Calculated properties

r2SCAN shifted to the HSE06 gap with spin–orbit coupling gives Bi1 Lu1 Se3 [R3m] a refractive index extrapolated to infinite wavelength of 3.49, an ε_∞ of 12.2, a refractive index at 589 nm of 3.77, a long-wavelength Δn of 0.279, an optical birefringence at 589 nm of 0.058 and a photon energy at which the direct absorption coefficient reaches 1 μm⁻¹ of 0.74 eV.
HSE06 gives Cr1 K1 O4 Sr1 [Pnma] a magnitude of the largest Cr magnetic moment within atomic spheres of 0.76 μ_B.
r2SCAN gives Co1 Nb1 Pt1 V1 [Pmmm] an absolute value of the spin moment μ_S at the V site (SOC included) of 1.06 μ_B and an absolute value of the spin moment μ_S at the Co site (SOC included) of 1.34 μ_B.
r2SCAN+rVV10 shifted to the HSE06 gap predicts that C14H18N3OP [Cmc2_1] has a photon energy at which the direct absorption coefficient reaches 1 μm⁻¹ of 4.48 eV, a calculated absorption edge offset above E_g of 0.18 eV, a photon energy at which the direct absorption coefficient reaches 10 μm⁻¹ of 4.69 eV, an absorption coefficient at 589 nm from direct transitions of 0.00 per μm and an ideal solar cell efficiency for a 0.5 μm thick absorber with direct absorption only of 0.0 %.
r2SCAN gives Al1 Cr1 Fe1 Mn1 [R3m] a Cr 3d projected DOS at the Fermi level (states/eV per Cr atom) of 0.46, a Mn 3d projected DOS at the Fermi level (states/eV per Mn atom) of 0.50, a Fe 3d projected DOS at the Fermi level (states/eV per Fe atom) of 0.66 and an Al 3p projected DOS at the Fermi level (states/eV per Al atom) of 0.13.
r2SCAN predicts that ZrMn5Al [Pnma] has a calculated band-gap energy of 0.00 eV.
r2SCAN gives Pb6O(BO3)3F [Pbcm] a shortest B–O bond length of 1.36 Å, a shortest Pb–O bond length of 2.25 Å and a shortest Pb–F bond length of 2.39 Å.
r2SCAN shifted to the HSE06 gap gives Al1 Ca10 Nb1 O50 Si10 Ti8 [P-1] a photon energy at which the direct absorption coefficient reaches 1 μm⁻¹ of 4.79 eV, a calculated absorption edge offset above E_g of 0.20 eV, a photon energy at which the direct absorption coefficient reaches 10 μm⁻¹ of 4.99 eV, an absorption coefficient at 589 nm from direct transitions of 0.00 per μm and an ideal solar cell efficiency for a 0.5 μm thick absorber with direct absorption only of 0.0 %.
r2SCAN predicts that Ni3Cu3Zn2 [Pmmm] has a 3d orbital population per Ni atom (occupied states) of 9.0, a centre of gravity of the occupied Ni 3d states with respect to the Fermi energy of -1.47 eV, a 3d orbital population per Cu atom (occupied states) of 9.8, a centre of gravity of the occupied Cu 3d states with respect to the Fermi energy of -3.04 eV, a 3d orbital population per Zn atom (occupied states) of 10 and a centre of gravity of the occupied Zn 3d states with respect to the Fermi energy of -7.34 eV.
r2SCAN predicts that Ca3 Mg4 [P6_3/m] has a σ_abs/V for a small spherical nanoparticle in water at λ = 400–700 nm of 39 μm²/μm³ and a σ_abs/V for a small spherical nanoparticle in water at λ = 700–1350 nm of 2.8 μm²/μm³.
r2SCAN predicts that Ta6CrRu [I4/mmm] has a V_zz at the Cr nucleus of -4.07 ×10²¹ V/m², a η of the EFG at Cr of 0.00, an absolute value of eQV_zz/h at the chromium nucleus of 14.8 MHz, a max. NQR freq. (Cr) of 7.38 MHz, a V_zz at the Ru nucleus of -0.71 ×10²¹ V/m² and a η of the EFG at Ru of 0.00.
r2SCAN gives ScF3 [R-3c] a r2SCAN-calculated gap in the absence of spin-orbit effects of 7.08 eV.
r2SCAN gives Au1 Ni1 Pd1 Zn1 [F-43m] an unscreened Drude plasma energy of 4.99 eV, a minimum unscreened plasma energy over polarizations of 4.80 eV, a plasmonic quality factor −ε_1/ε_2 at 633 nm of 0.06, a solar absorptance α_s (opaque) of 36 %, a visible transmittance T_vis at a film thickness of 10 nm of 25 % and an average interband contribution to Im(ε) in the 800–2500 nm range of 33.
r2SCAN+rVV10 predicts that PbSe [Pm-3m] has a Pb 6s projected DOS at the Fermi level (states/eV per Pb atom) of 0.053, a Pb 6p projected DOS at the Fermi level (states/eV per Pb atom) of 0.12 and a Se 4p projected DOS at the Fermi level (states/eV per Se atom) of 0.43.
r2SCAN predicts that Cu6 F11 O1 [P1] has an elastic tensor component C24 of 0.8 GPa, an elastic tensor component C25 of -1.9 GPa, an elastic tensor component C26 of -22.2 GPa, an elastic tensor component C34 of -1.1 GPa, an elastic tensor component C35 of -11.6 GPa and an elastic tensor component C36 of -4.4 GPa.
r2SCAN gives Al6 Fe6 Hf1 [Immm] a volume per atom of 13.6 Å³/atom.
r2SCAN gives Ca1 Cu1 Dy1 Se3 [Cmcm] (remark: 4f levels left out) an energy above the ground-state hull of 0.0 meV/atom and a D_calc of 6.00 g/cm3.
HSE06 gives C24H24MnN6O10 [P-1] a calculated band-gap energy of 3.32 eV.
r2SCAN predicts that La4GaSnO [Cmcm] has a 4p orbital population per Ga atom (occupied states) of 2.3, a centre of gravity of the occupied Ga 4p states with respect to the Fermi energy of -1.21 eV, a 5s orbital population per Sn atom (occupied states) of 1.4, a centre of gravity of the occupied Sn 5s states with respect to the Fermi energy of -7.11 eV, a 5p orbital population per Sn atom (occupied states) of 3.1 and a centre of gravity of the occupied Sn 5p states with respect to the Fermi energy of -1.72 eV.
r2SCAN predicts that Cu1 Ge2 Si1 Sr2 [Fmmm] has a color coordinate L* of 72, a redness (a*) of -2, a b* value of -2 and a CIELAB chroma of 3.
HSE06 predicts that Cs1 Eu1 S2 [P6_3/mmc] has a calculated band-gap energy of 1.09 eV.
r2SCAN gives C4 F2 K1 O2 [P2/c] a r2SCAN-calculated gap in the absence of spin-orbit effects of 4.29 eV.
r2SCAN predicts that BaRhAsF [P4/nmm] has a R(450 nm) of 30 %, a R(550 nm) of 38 %, a R(633 nm) of 32 % and a R(650 nm) of 30 %.
r2SCAN predicts that ZrTa2 [Fd-3m] has a volume per atom of 20.2 Å³/atom.